With r2SCAN, we obtain for AlInO$_5$Zn$_2$ (#194) ((0001)-plane biaxial strain: -1%) a lowest optical phonon frequency at Γ (imaginary shown as negative) of 30.47 1/cm, an ε$_∞$ (isotropic average) of 3.784, a polarization-averaged long-wavelength refractive index of 1.945 and an optical anisotropy Δn (n$_e$ − n$_o$) of -0.019. Calculations on WO3 (Cmcm) (+3% shear strain between [001] and [100]) with r2SCAN yield a lowest optical phonon frequency at Γ (imaginary shown as negative) of 71.61 1/cm. With PBE, we obtain for O$_4$ScTa (#65) (biaxially strained by -3.6% in the (001) plane, cell otherwise fixed) a lowest optical phonon frequency at Γ (imaginary shown as negative) of -29.63 1/cm and an ε$_∞$ (isotropic average) of 5.303. Calculations on Ga7AlP8 (P-4m2) with GFN1-xTB (tight binding) yield a lowest optical phonon frequency at Γ (imaginary shown as negative) of 49.67 1/cm. With MACE-MPA-0 (machine-learned potential), we obtain for B$_4$TaZn (#47) (remark: doubtful: it relaxed to a cell whose proportions differ from the given one's by over 8%) a lowest optical phonon frequency at Γ (imaginary shown as negative) of -106.0 1/cm. With Stillinger-Weber (force field), we obtain for HgZn4S5 (R3m) a lowest optical phonon frequency at Γ (imaginary shown as negative) of 38.01 1/cm. Calculations on an atomically thin sheet of BrHfN (biaxially strained in plane by +3%) with PBE yield a lowest optical phonon frequency at Γ (imaginary shown as negative) of 49.30 1/cm. With GFN1-xTB (tight binding), we obtain for GeBi4Te7 (P-3m1) (at 6 GPa) a lowest optical phonon frequency at Γ (imaginary shown as negative) of -147.2 1/cm. Calculations on Ti2CrPt (Fm-3m) with PET-OMat-S (machine-learned potential) yield a lowest optical phonon frequency at Γ (imaginary shown as negative) of 191.4 1/cm. With PBE, we obtain for Pb3CdS4 (Pmmm) a lowest optical phonon frequency at Γ (imaginary shown as negative) of -54.83 1/cm. With MACE-MPA-0 (machine-learned potential), we obtain for HfAlN (P31m) a lowest optical phonon frequency at Γ (imaginary shown as negative) of 58.51 1/cm. With SevenNet-l3i5 (machine-learned potential), we obtain for D019 InTi$_3$ (#194) a lowest optical phonon frequency at Γ (imaginary shown as negative) of 72.87 1/cm. With CHGNet 0.3.0 (machine-learned potential), we obtain for ScLaBiRuO6 (R3) a lowest optical phonon frequency at Γ (imaginary shown as negative) of 79.87 1/cm. Calculations on As$_2$BiPZn$_3$ (#187) with MACE-MPA-0 (machine-learned potential) yield a lowest optical phonon frequency at Γ (imaginary shown as negative) of -44.92 1/cm. Calculations on HfN$_8$Nb$_7$ (#65) with PET-OMAD-S (machine-learned potential) yield a lowest optical phonon frequency at Γ (imaginary shown as negative) of -204.3 1/cm. With PET-OMat-S (machine-learned potential), we obtain for ordered Mg$_{0.5}$Hg$_{0.25}$Zn$_{0.25}$S (#8) a lowest optical phonon frequency at Γ (imaginary shown as negative) of 38.20 1/cm. Experimentally, HfO2 (monoclinic, P21/c) has a refractive index of 1.88 (film, at 630 nm, sputtered 120 min, 410 nm thick, spectrophotometry). Experimentally, HfO2 (phase not stated) at ambient pressure has an electronic permittivity of 4 (from refractive index squared). Calculations on baddeleyite-type HfO$_2$ (under 9 GPa pressure) with PBEsol yield a lowest optical phonon frequency at Γ (imaginary shown as negative) of 139.7 1/cm, an ε$_∞$ (isotropic average) of 4.978 and a polarization-averaged long-wavelength refractive index of 2.231. With PBE, we obtain for Ta2N (P-3m1) a lowest optical phonon frequency at Γ (imaginary shown as negative) of 96.41 1/cm. With PBE, we obtain for Al4Sb3As (Amm2) a lowest optical phonon frequency at Γ (imaginary shown as negative) of 51.07 1/cm. Calculations on ordered ZnS$_{0.5}$Se$_{0.5}$ (#156) ((0001)-plane biaxial strain: +3%) with PBEsol yield a lowest optical phonon frequency at Γ (imaginary shown as negative) of 39.07 1/cm, an ε$_∞$ (isotropic average) of 6.807 and a polarization-averaged long-wavelength refractive index of 2.609. Calculations on rhombohedral GaLaO$_3$ with MACE-MPA-0 (machine-learned potential) yield a lowest optical phonon frequency at Γ (imaginary shown as negative) of 24.38 1/cm. With PET-OMat-S (machine-learned potential), we obtain for Lu$_2$NbSc (#25) a lowest optical phonon frequency at Γ (imaginary shown as negative) of 67.42 1/cm. With PBE, we obtain for C$_2$SiZr (#156) a lowest optical phonon frequency at Γ (imaginary shown as negative) of 30.18 1/cm. With PET-OMAD-S (machine-learned potential), we obtain for NbTa$_2$W$_3$ (#65) a lowest optical phonon frequency at Γ (imaginary shown as negative) of 50.19 1/cm. With PET-OMat-S (machine-learned potential), we obtain for ordered Si$_{0.5}$Ge$_{0.5}$ (#164) ((11-20)-plane biaxial strain: +0.8%) a lowest optical phonon frequency at Γ (imaginary shown as negative) of 85.55 1/cm. With GFN1-xTB (tight binding), we obtain for AsB$_2$N (#115) (biaxially strained by +1% in the (110) plane, cell otherwise fixed) a lowest optical phonon frequency at Γ (imaginary shown as negative) of 305.6 1/cm. Calculations on gaspéite (CNiO$_3$) with PBEsol yield a lowest optical phonon frequency at Γ (imaginary shown as negative) of 217.5 1/cm. With PBEsol, we obtain for ordered In$_{0.5}$Ga$_{0.25}$Al$_{0.25}$P (#8) (biaxially strained by -3% in the (001) plane, cell otherwise fixed) a lowest optical phonon frequency at Γ (imaginary shown as negative) of 46.38 1/cm, an ε$_∞$ (isotropic average) of 9.945 and a polarization-averaged long-wavelength refractive index of 3.154. Calculations on Y2NClI2 (P-4m2) with SevenNet-l3i5 (machine-learned potential) yield a lowest optical phonon frequency at Γ (imaginary shown as negative) of -210.7 1/cm. Calculations on Ga$_2$InP$_3$ (#119) with PBEsol yield a lowest optical phonon frequency at Γ (imaginary shown as negative) of 71.94 1/cm. Calculations on anti-Ruddlesden–Popper Ca4As2O (I4/mmm) with PBEsol yield a lowest optical phonon frequency at Γ (imaginary shown as negative) of 103.8 1/cm. Calculations on CrN$_2$Zr (#123) with PET-OMat-S (machine-learned potential) yield a lowest optical phonon frequency at Γ (imaginary shown as negative) of 131.5 1/cm.